Hf5Al2C3 in R-3m by r²SCAN => percent change of axes for 1 percent of volume (a) 0.31, percent change of axes for 1 percent of volume (c) 0.38
trigonal FeS₆Ti₃ in P-31c, no. 163 by r²SCAN (remark: In frozen waves, with the same functional and other k-points, the mode nearest to the one at 73 cm⁻¹ lies at 84, so that frequency is doubtful; In frozen waves, with the same functional and other k-points, the mode nearest to the one at 102 cm⁻¹ lies at 116, so that frequency is doubtful) => percent change of axes for 1 percent of volume (a) 0.36, percent change of axes for 1 percent of volume (c) 0.28
tetragonal CdCu₄S₈Sn₂Zn in P-42m, no. 111 by r²SCAN => percent change of axes for 1 percent of volume (a) 0.33, percent change of axes for 1 percent of volume (c) 0.34
orthorhombic AgBF₄ (silver tetrafluoroborate) in Pnma, no. 62 by r²SCAN => percent change of axes for 1 percent of volume (a) 0.24, percent change of axes for 1 percent of volume (b) 0.42, percent change of axes for 1 percent of volume (c) 0.34
clerite (MnS₄Sb₂) by r²SCAN => percent change of axes for 1 percent of volume (a) 0.37, percent change of axes for 1 percent of volume (b) 0.04, percent change of axes for 1 percent of volume (c) 0.59
Cu4NiSi2S7 in P1 by r²SCAN => percent change of axes for 1 percent of volume (a) 0.31, percent change of axes for 1 percent of volume (b) 0.35, percent change of axes for 1 percent of volume (c) 0.32
tetragonal BiSr₂ in I4/mmm, no. 139 by r2SCAN+rVV10 => percent change of axes for 1 percent of volume (a) 0.40, percent change of axes for 1 percent of volume (c) 0.20
tetragonal Ag₂MgS₄Si in I-42m, no. 121 by r²SCAN => percent change of axes for 1 percent of volume (a) 0.34, percent change of axes for 1 percent of volume (c) 0.33
tetragonal NbRh in P4/mmm, no. 123 by r²SCAN => percent change of axes for 1 percent of volume (a) 0.36, percent change of axes for 1 percent of volume (c) 0.28
orthorhombic Pt₂Ta in Cmcm, no. 63 by r²SCAN => percent change of axes for 1 percent of volume (a) 0.30, percent change of axes for 1 percent of volume (b) 0.32, percent change of axes for 1 percent of volume (c) 0.38
La3MgBi5 in P63/mcm by r2SCAN+rVV10 => percent change of axes for 1 percent of volume (a) 0.32, percent change of axes for 1 percent of volume (c) 0.36
rhombohedral lanthanum aluminate in R-3c, no. 167 by r²SCAN => percent change of axes for 1 percent of volume (a) 0.34, percent change of axes for 1 percent of volume (c) 0.32